Formula, Space group, System, Method, Remark, Result
beta-trisilicon tetranitride, #176, "O–O complex (O_i–O_i), charge -2, C1 symmetry, local vibrational mode: the only one found about its light atoms, an asymmetric N-N-Si stretch", HSE06 at r²SCAN's lattice, "the defect has a further local mode, which wasn't calculated; may lie within the host's longitudinal optical band", harmonic wavenumber 1212 cm⁻¹
Sn substituting for B in free-standing single-layer h-BN, -, -, HSE06, depends on the cell's size; not checked against measurements, formation energy when neutral (from α-Sn and α-B) 6.14 eV
the product complex of the gas-phase abstraction TaI5 + H → TaI4 + HI, -, doublet, PW6B95-D3(BJ)//ωB97X-D3(BJ), not checked against measurements; strong spin-orbit coupling is left out, ΔH(298 K) relative to separated reactants -118.3 kJ mol⁻¹
the gas-phase dissociative electron attachment e⁻ + BMe2(iPr) → BMe2⁻ + iPr, -, -, PBE0-D3(BJ)//ωB97X-D3(BJ), not checked against measurements, thermodynamic threshold energy at 0 K 3.99 eV